[hybrid DFT (HSE06)] 4H-CSi in P6_3mc, #186, Rh substituting for Si, 4H polytype, charge -1, spin 1, on the hexagonal site of Si, about Cs symmetry, nucleus: C with 4 Si at 1.88 to 1.90 Å, 4.76 Å from the atom with the most spin (remark: the ground state is unsure): A_iso(¹³C) = 8.87 MHz, dipolar ¹³C hyperfine coupling constant T (A∥ = a_iso + 2T) = 0.98 MHz, Voronoi atomic spin population ρ = 0.020 electrons, s-projected spin magnetization within the atom's PAW sphere = 0.003 electrons, p-orbital spin population in the atom's PAW sphere = 0.010 electrons
[DD-PBE0 on HSE06 geometries] C in Fd-3m, Mg on C's site next to interstitial H, charge +1, spin 1, about C3v symmetry, nucleus: C with 1 H at 1.01 Å and 3 C at 1.51 Å, 2.94 Å from the atom with the most spin: A_iso(¹³C) = -7.26 MHz, dipolar ¹³C hyperfine coupling constant T (A∥ = a_iso + 2T) = -0.39 MHz, Voronoi atomic spin population ρ = -0.003 electrons